SrCa₂Al (space group P4/mmm, no. 123) was studied in hybrid DFT (HSE06), where its enthalpy of formation equals -0.06 eV atom⁻¹.
Ir5LiAl4 (space group P4/mmm) was studied in LAK (remark: doubtful: it includes the strain energy of another functional's geometry), where its enthalpy of formation equals -0.93 eV atom⁻¹.
MgV₂Cl₆ (space group C2/m, no. 12) was studied in PBEsol+DMFT (remark: not the ground state), where its highest long-lived on-site d-electron moment in the paramagnetic (PM) phase equals 2.969 μ_B and its max. instantaneous d moment equals 3.046 μ_B.
Within PBEsol on HSE06 bands+SOC, AlBN₂ (space group Pmc2₁, no. 26) is found to have a one-third of the trace of the electron mobility tensor at 300 K of 97.77 cm²/Vs and a one-third of the trace of the hole mobility tensor at 300 K of 57.21 cm²/Vs.
Zr₂Ti₂GeSi (space group P4mm, no. 99) was studied in vdW-DF-cx, where its enthalpy of formation equals -0.81 eV atom⁻¹.
Within PET-OMat-S (machine-learned potential), CaYPt2 (space group P4/mmm) is found to have an elastic constant C44 of 30.12 GPa, an isotropic Poisson ratio (VRH) of 0.330, a longitudinal sound speed in the polycrystalline material of 3.420 km s⁻¹, a polycrystalline shear wave velocity of 1.723 km s⁻¹ and a Debye temperature derived from elastic moduli of 206.4 K.
Within r2SCAN+D3(BJ), indium monosulfide (space group C2/m, no. 12) is found to have a crystal density of 4.661 g/cm3, an average nearest-neighbour interatomic distance of 2.533 Å, a unit cell dimension a of 16.74 Å, a unit-cell edge length b of 3.854 Å, a unit-cell parameter c of 9.835 Å and a conventional unit-cell parameter β of 98.29 degrees. Measurements on InS (orthorhombic, Pnnm) find a density of 5.2 g/cm³ (298 K).
Ca6SnO8 (space group Fm-3m) (at 3 GPa) was studied in DFT-PBEsol, where its lowest q = 0 optical phonon frequency ν_opt (minus sign if imaginary) equals 130.2 cm⁻¹, its lattice thermal conductivity (κxx + κyy + κzz)/3 at 300 K equals 9.834 W m-1 K-1 and its direction-averaged lattice contribution to the thermal conductivity at 300 K with every element isotopically pure equals 9.981 W m-1 K-1.
Within DFT-PBEsol, TiNiPd₂ (space group P4/mmm, no. 123) is found to have a Debye temperature derived from elastic moduli of 449.4 K.
Within BEEF-vdW, Hf₃TiC₂N₂ (space group Pmm2, no. 25) is found to have an electronic DOS in a window of about ±0.2 eV centered on the Fermi energy of 0.230 states/eV per atom.
ZrCoZn (space group Cmcm, no. 63) (ε_[001] = -1.6%, uniaxial) was studied in MACE-MPA-0 (machine-learned potential), where its lowest q = 0 optical phonon frequency ν_opt (minus sign if imaginary) equals 115.5 cm⁻¹.
Within B3PW91, Ga2AlP2As (space group I-4m2) (at 3 GPa) is found to have a calculated minimum direct band gap of 2.723 eV.